Calculated properties

At the ωB97M-V/SMD//B3LYP-D4 level, the intermediate in the aqueous cleavage of the Si-O bond of SiF3-OSO2OH (a cluster model of SiO2 in sulfuric acid) by HF with H3O⁺ (3 further explicit waters, etchant at 1 mol/L, its parts already together, associative path; at this point: adduct) shows a Wiberg bond order between the central Si and the leaving O of 0.46.

According to r2SCAN+rVV10, the reaction O(surface) + F2(g) → 2 F(surface) + 1/2 O2(g) on fluorinated rutile GeO2(110) (5.6 terminal F/nm², 5.6 bridging F/nm²) after replacement of 0.9 O/nm² with 2 F each (A = 1.07 nm² per surface cell) (remark: not checked against measurements; a rebuilt layer, which a real surface needn't reach; sensitive to the slab's thickness) has a mean reaction energy between zero coverage and this coverage of -3.10 eV.

At the r2SCAN+rVV10 level, perovskite SrZrO3 with 1 In and 1 Nb both substituting for Zr per 8 formula units (zero-stress geometry in P-1, lowest-energy atomic arrangement found, axes chosen so that a_pc ≤ b_pc ≤ c_pc) (remark: this method missed its lab check) shows a soft-mode wavenumber along a of 110 cm⁻¹, a soft-mode frequency ω_s in the b direction of 95 cm⁻¹, a soft TO mode frequency for E ∥ c of 205 cm⁻¹, an a-axis soft-mode contribution normalized to the a-axis ionic dielectric constant of 0.21, a b-axis soft-mode contribution normalized to the b-axis ionic dielectric constant of 0.19 and a fraction of the c-axis ionic permittivity due to the soft mode of 0.18.

According to LDA + Kubo-Greenwood on PBEsol geometries, a random distribution of interstitial boron in ruthenium monoaluminide (Pm-3m, no. 221) (11.8 defects per 100 lattice sites, static lattice, directionally averaged) (remark: not checked against measurements) has a ρ_res of 40.8 μΩ·cm and a concentration-normalised residual resistivity of the defects of 3.5 μΩ cm per % of sites.

At the harmonic transition-state theory on rev-vdW-DF2 level, the reaction HCOOH* → CHOH* + O* on Ru(0001) precovered with 3.1 Me-amd per nm² (1.59 nm² cell, Me-amd: N,N'-dimethylacetamidinate) (remark: this method missed its lab check on clean surfaces' barriers; an adsorbed state may be short-lived) shows a log10 of the backward rate constant in site⁻¹ s⁻¹ at 300 °C and unit coverages of 0.7.

According to PBEsol (partly with r2SCAN force constants) + T-matrix and Boltzmann transport, the Pt interstitial (Pt(i)) in 4H-carborundum (4H, charge q = 0, n_def = 1 × 10²⁰ cm⁻³) (remark: the same calculation in r2SCAN missed its lab check; from a small supercell, whose images affect the defect strongly) has an in-plane (⊥ c) lattice thermal conductivity at 300 K of 91.3 W/mK and a lattice thermal conductivity along the c axis at 300 K of 91.5 W/mK.

According to harmonic transition-state theory on RPBE//rev-vdW-DF2, SiHCl3* → SiHCl2* + Cl* on Si-terminated IrSi(011) (b < a < c) with 19.1 Ir nm⁻² preadsorbed (lateral cell area: 1.57 nm²) (remark: an adsorbed state may be short-lived; the surface itself rearranges; the saddle is mainly another motion than the bond's breaking) has a log10 of the backward rate constant in site⁻¹ s⁻¹ at 300 °C and unit coverages of -2.6.

According to ωB97X-D3(BJ) (ωB97X-V for some structures), the homogeneous gas-phase protolytic reaction between RuF5 and H2O2 producing Ru(OOH)F4 and HF has a quartet-path activation entropy (298 K, 1 bar) relative to the isolated reactants of -146.9 J/(mol K) and a change in zero-point energy from the separated reactants to the quartet-path transition state of -0.8 kJ mol⁻¹.

According to RPBE, Cl grain-boundary diffusion in fcc Ag along the Σ5 (210)[001] symmetric tilt boundary (remark: the same calculation in r2SCAN missed its lab check) has a diffusion activation energy along [001], including any defect formation of 0.46 eV and a diffusion activation energy along [1-20], including any defect formation of 0.55 eV.

At the r2SCAN+rVV10 level, a gain peak (mostly the antisymmetric C-H stretch of CH3 bonded to C) in the infrared difference spectrum (after less before, reacting groups only, field normal to the surface, 20 cm-1 line width) of the step O-SiMe3* + ZnEt2 → O-ZnEt* + SiMe3Et (earlier: SiMe3(NMe2) binds at O-H and loses NMe2 as HNMe2) on hydroxylated α-Al2O3(0001), with 15.3 bridging OH per nm² (1.4 nm² cell) (remark: not checked against measurements; the product may have lower forms) shows an integrated absorption intensity A gained per cell, as for one IR line of equal height of 66 km/mol.

According to DFT (r2SCAN), a vacant O site with 2 of the surrounding O atoms replaced by 2 N near the SiO2/InGaZnO4 interface (both amorphous, model 2) (in the amorphous InGaZnO4, 1.3 Å away from interface 2) (remark: one site in one model; a lower structure may be missing; the defect moves or rebonds away from this site; includes a wider rearrangement of the stack; an unsure charge correction; not checked against measurements) has a passivation reaction energy (negative if exothermic) exchanging atoms with N2 molecules and O2 molecules, Fermi level at mid-gap of amorphous InGaZnO4 of 7.27 eV.

At the r2SCAN with HSE06 band edges level, Bi at the Si position (Bi(Si)) in silicon carbodiimide nitride (Aea2, no. 41) (remark: spin-orbit coupling matters here, and is left out; a charge may not be stable; an unsure finite-size correction; the carriers may be the host's own; the host's gap may be too narrow; this method missed its lab check) shows a transition level ε(-3/-2) measured from the VBM of 5.74 eV and a transition level ε(-3/-2) measured down from the CBM of 0.03 eV.

According to HSE06 on r2SCAN geometries, an O atom (bonded to 1 In and 3 Zn; 3.78 Å from the defect) at an O vacancy holding one H (charge +1; as H on metal; the missing O was bonded to 2 In and 2 Zn; nearest metals Zn at 2.0 Å, Zn at 2.0 Å, In at 2.2 Å, In at 2.9 Å and Zn at 3.2 Å) in amorphous In-Zn oxide (In:Zn = 1:5) (remark: such values missed their lab check; a learned potential made the glass) has a ¹⁷O quadrupolar coupling constant C_Q of 2.75 MHz.

At the DFT (r2SCAN) level, an O atom (bonded to 3 Ga; 3.57 Å from the defect) at an O vacancy (charge +2; the missing O was bonded to 3 Ga; nearest metals Ga at 1.4 Å, Ga at 2.2 Å, Ga at 2.4 Å, Ga at 3.4 Å and Ga at 3.5 Å) in amorphous In-Ga oxide (In:Ga = 1:5) (remark: not checked against measurements; a learned potential made the glass; the structure isn't a minimum in HSE06; includes a lasting rearrangement of the glass; without the cell's charged background, about 0.2 eV higher per unit of positive charge; with the core hole its sign may differ) shows an initial-state O 1s core-level binding energy shift relative to the O average in the defect-free film of 1.05 eV and an initial-state ΔBE(O 1s) vs. the same atom without the defect of 0.59 eV.

At the binary-encounter-Bethe (BEB) theory on G0W0 levels//ωB97X-D3(BJ) level, gaseous CoOI2 (name: diiodooxocobalt) (remark: not checked against measurements; a ground state's spin is unsure) shows a total electron-impact ionization cross section Q_ion(10 eV) of 0.0794 Å², a total electron-impact ionization cross section Q_ion(12 eV) of 1.07 Å², a total electron-impact ionization cross section Q_ion(15 eV) of 3.37 Å², a total electron-impact ionization cross section Q_ion(20 eV) of 6.66 Å², a total electron-impact ionization cross section Q_ion(30 eV) of 10.9 Å² and a total electron-impact ionization cross section Q_ion(50 eV) of 14.0 Å².

At the DFT (r2SCAN) level, a Ga atom (bonded to 5 O; 3.48 Å from the defect) at interstitial H (charge -1; as a hydroxyl; nearest metals Ga at 2.3 Å, Ga at 2.5 Å, Ga at 2.7 Å, Ga at 2.8 Å and Ga at 3.0 Å) in Ga2O3 (amorphous) (remark: not checked against measurements; a learned potential made the glass; metals trap two of the electrons; includes a lasting rearrangement of the glass; without the cell's charged background, about 0.2 eV higher per unit of positive charge; with the core hole its sign may differ) shows an initial-state Ga 1s core-level binding energy shift relative to the Ga average in the defect-free film of -0.32 eV and an initial-state ΔBE(Ga 1s) vs. the same atom without the defect of 0.16 eV.

According to PBEsol ΔSCF on r2SCAN+rVV10 geometries, an O atom (bonded to C and Ti, and to Hf of the surface; one of 3 alike) of intact adsorbed Ti(OMe)4 on amorphous HfO2 with 6.7 OH groups/nm² (coverage 0.84 × 10¹⁴ cm⁻²) (remark: its lab check passed, but had no case like this; one small patch, and a learned potential made the glass; a bond of the surface opens) has an O 1s binding energy (referenced to the vacuum level of the adsorbate-free surface, calibrated to one measured line) of 536.10 eV and an O 1s chemical shift referenced to the substrate's own O 1s line of 1.59 eV.

At the DFT (r2SCAN) level, a Ga atom (bonded to 4 O; 3.98 Å from the defect) at an O vacancy holding one H (charge +1; as H on metal; the missing O was bonded to 1 In and 2 Ga; nearest metals Ga at 2.0 Å, In at 2.1 Å, Ga at 2.2 Å, Ga at 3.1 Å and In at 3.6 Å) in amorphous oxide with a metal composition of In:Ga:Zn = 1:4:1 (remark: such values missed their lab check; a learned potential made the glass) shows a C_Q(⁷¹Ga) of -9.5 MHz and an asymmetry parameter of the nuclear quadrupole interaction of 0.06.

At the DFT (LDA) level, layered hexagonal (held flat) GaN with Zn on 37.5% of the cation sites and W on 12.5% of the cation sites (stress-free, one quasi-random Ga24Zn18W6N48 cell) (remark: not checked against measurements; an electronic state is unsure) shows an a of 3.310 Å and a c-axis lattice parameter of 4.716 Å.

According to DFT (PBEsol), the band of the antisymmetric Al-N stretch of N bonded to two Al and two C (mixed with the skeletal bend at N bonded to two Al and two C; one mode per cell) at the reacting site after the step SiMe3* → SiMe2* + Me* (earlier: SiMe3(NMe2) dissociates at its bond to NMe2) on bare (111)-oriented Al (A_cell = 1.1 nm²) (remark: such values missed their lab check in r2SCAN+rVV10; the product may have lower forms) has a wave number (harmonic) of 459 cm⁻¹.

At the r2SCAN+rVV10 level, the band of the Si-Cl stretch of Cl bonded to Si (2 modes per cell) at the reacting site after the step HfCl3* → HfCl2* + Cl* (earlier: HfCl4 dissociates at its bond to Cl) on unpassivated Si(100) reconstructed into asymmetric dimers with p(2×2) periodicity (A_cell = 1.2 nm²) (remark: not checked against measurements; the product may have lower forms) shows an absolute IR intensity A per cell (E-field perpendicular to the surface) of 33 km/mol.

At the DFT (r2SCAN) level, As at the N position paired with B at the Ga position (As(N)–B(Ga)) in wurtzite gallium mononitride (P6_3mc, no. 186) (charge +4, C1 symmetry, local vibrational mode: the highest of 5 found about its light atoms, an asymmetric N-B-N stretch) (remark: further local modes may be missing) shows a proportion of the vibrational mode's kinetic energy localised on the boron of the defect of 0.66, a mode kinetic energy fraction on N at 1.44 Å from the defect's B of 0.27, a mode kinetic energy fraction on N at 1.47 Å from the defect's B of 0.07 and a polar angle θ of the displacement relative to c (defect B) of 49 deg.

At the optB88-vdW on rev-vdW-DF2 geometries level, an ordered monolayer of the carboxylic acid C7H5F9O2 (R-COOH → RCOO* + ½ H2, R = 1H,1H,2H,2H-perfluorohexyl) on Ta(110) (clean surface) (grafting density 3.72 molecules/nm², 2 per simulation cell) (remark: this kind of calculation missed its lab check; such changes were mostly too negative; noisy by about 0.05 eV; a carboxylate has bent over, and binds through its carbon too) shows a work function shift ΔΦ on coating of 0.69 eV.

At the hybrid DFT (HSE06) level, W at the Al position (W(Al)) in rhombohedral lanthanum aluminium oxide (R-3c, no. 167) (remark: spin-orbit coupling matters here, and is left out; less sure for a partly filled d or f shell; r2SCAN misplaces the host's 4f levels; a charge may not be stable; the host's gap may be too narrow) shows a transition level ε(-1/0) measured from the VBM of 5.45 eV and a transition level ε(-1/0) measured down from the CBM of 0.03 eV.